Formula; Case; Functional; Remark; Result
Cl-covered α-cristobalite SiO2(101) (Cl coverage 4.9 nm⁻²); reaction Cl* + Hf(NEtMe)4 → NEtMe* + HfCl(NEtMe)3 (Hf(NEtMe)4 = tetrakis(ethylmethylamido)hafnium), 1.63 nm² cell; r2SCAN+rVV10; not checked against measurements; "reaction energy (from the separated reactants to the separated products) -1.05 eV; reaction energy (from the separated reactants to the separated products, with the surface annealed) -1.16 eV"
0.50 ML O/W(110) in the (2×1) phase (3-fold hollow sites); "reaction [C2H6N]* + HfCl4 → Cl* + [C2H6N]HfCl3* at a full inhibitor layer of (dimethylamino)trimethylsilane (bound by SiMe3(NMe2) → SiC3H9* + C2H6N*; 1.2 per nm²), 1.70 nm² cell"; r2SCAN+rVV10; "not checked against measurements; a higher saddle may lie on the way; an unconfirmed saddle; other bonds change too"; "transition-state energy (relative to the separated reactants) -0.57 eV; activation barrier (from the adsorbed state) 1.19 eV"
amorphous HfO2 with 6.7 OH per nm²; "H2O adsorbed on a full inhibitor layer of pivalic acid (bound by tBuCOOH + OH* → C5H9O2* + H2O; 3.3 per nm²), 1.19 nm² cell"; r2SCAN+rVV10; "includes a rearrangement of the surface; one patch of a glass that a learned potential made"; "shortest distance from the molecule's H to the surface's O 1.64 Å; elongation of the molecule's most stretched O-H bond on adsorption 4 %; net Bader charge of the adsorbed molecule 0.00 e"
clean Cu(111); "reaction [C3H4F3S]* + HfCl4 → Cl* + [C3H4F3S]HfCl3 at a full inhibitor layer of CF3C2H4SH (bound by CF3C2H4SH → C3H4SF3* + ½ H2; 6.1 per nm²), less one molecule per cell,, 1.48 nm² cell, gas at 10 Pa"; transition-state theory on r2SCAN+rVV10; "not checked against measurements; from a constrained structure, not a true saddle; the reference layer relaxed to a lower form; the separated products may be too high; with estimated vibrations"; "log10 of the net rate per site in s⁻¹, ignoring competing reactions (150 °C) -19.4; log10 of the net rate per site in s⁻¹, ignoring competing reactions (250 °C) -15.7; log10 of the net rate per site in s⁻¹, ignoring competing reactions (350 °C) -13.1"
clean Ru(0001); bis(1-dimethylamino-2-propoxo)nickel adsorbed, 1.57 nm² cell, gas at 10 Pa; transition-state theory on optB88-vdW//r2SCAN+rVV10; "not checked against measurements; the adsorbed molecule has a nearly broken bond"; log10 of the equilibrium fractional coverage by the intact molecule, ignoring reactions (250 °C) 0.0
TiN(111) slab with NH groups filling all the positions that would continue the N sublattice; reaction Mo(CO)6 → Mo(CO)5* + CO, 0.93 nm² cell; r2SCAN+rVV10; -; "Bader charge of the reacting N atom at the transition state -1.45 e; Bader charge of the reacting H atom at the transition state 0.36 e; Bader charge of the reacting Mo atom at the transition state 1.34 e; Bader charge of the reacting C atom at the transition state 1.12 e"